Cu2MnSe4 (Imma) was studied in r2SCAN meta-GGA, where its calculated VBM–CBM gap equals 0.00 eV. Within r2SCAN+rVV10, CsK2AcCl6 (P21/c) is found to have a mean atoms-in-molecules (AIM) basin volume for Cs of 39.1 Å3, a mean atoms-in-molecules (AIM) basin volume for K of 22.0 Å3, a mean atoms-in-molecules (AIM) basin volume for Ac of 24.6 Å3 and a mean atoms-in-molecules (AIM) basin volume for Cl of 38.4 Å3. monoclinic K2CrSe3 (C2/c) was studied in r2SCAN+rVV10, where its energy above the convex hull equals 88 meV/atom, its cohesive energy equals 3.32 eV/atom and its ρ_calc equals 3.60 g/cc. Within r2SCAN shifted to the HSE06 gap, NaCaOF (P4/mmm) is found to have a direct-transition absorption onset at α = 1 × 10⁴ cm⁻¹ of 5.24 eV, a calculated optical absorption onset relative to E_g of 0.08 eV, a direct-transition absorption onset at α = 10 × 10⁴ cm⁻¹ of 6.11 eV, a direct-transition absorption coefficient α(589 nm) of 0.00 per μm and a theoretical maximum power conversion efficiency of a 0.5 μm thick solar cell from direct absorption of 0.0 %.